DFT results

an O vacancy with added N near the interface of amorphous Al2O3 on amorphous InGaZn4O7, 6.4 Å into the amorphous InGaZn4O7 from interface 1 | r2SCAN (remark: one site in one model; one charge is only metastable; the glass itself may hold the carrier; includes a wider rearrangement of the stack; the same calculation in HSE06 missed its lab check) | thermodynamic transition level ε(+4/+3) relative to the valence band maximum of amorphous InGaZn4O7 -0.02 eV